DFT results

MgZn3Se4/Ga2In2PAs3 (cation first, ε = +0% in Ga2In2PAs3)
functional: PBE
remark: positive if it keeps its carrier in the second material
VBO: 1.21 eV
CBM offset: 0.0912 eV

H3CO–Si–Si(O)–PH2 dimers at +1% strain
functional: GGA-PBE
strain and steric energy: 1.07 eV per dimer
ionization energy: 4.32 eV

yttrium scandium aluminum oxide YScAl2O6 (Pmn2_1)
functional: r²SCAN
theoretical minimum direct band gap: 5.45 eV

cesium lithium rhodium iodide Cs2LiRhI6 (P-3m1), H(i)
functional: the study of a defect (r2SCAN+rVV10, against HSE06's band edges)
mid-gap defect formation energy in the most favourable chemical-potential limit: 1.55 eV
ΔE_form(H_i, q = +1) at the VBM: 0.65 eV